{"formula": "m-phase Hf0.5Zr0.5O2 (P21/c) containing scandium at 9.38% and phosphorus at 9.38% of all cations", "case": "stress-free, Hf13Zr13Sc3P3O64 SQS supercell, one configuration", "xc": "r2SCAN+rVV10", "mean Sc charge state from Bader partitioning, positive for electron loss [e]": 2.12, "mean Hf charge state from Bader partitioning, positive for electron loss [e]": 2.72, "mean Zr charge state from Bader partitioning, positive for electron loss [e]": 2.68, "mean P charge state from Bader partitioning, positive for electron loss [e]": 3.87, "mean O charge state from Bader partitioning, positive for electron loss [e]": -1.38}